PBEsol on r²SCAN geometries predicts that Au migration by the vacancy mechanism in MoN (Pnma) (on Mo's site, paired with a vacancy of Mo, axes b < c < a) (remark: the same calculation in r2SCAN missed its lab check; the perfect host can distort, which makes this less sure; a structure wasn't relaxed in its final electronic state) has an activation energy for diffusion with a frozen-in vacancy concentration of 2.46 eV.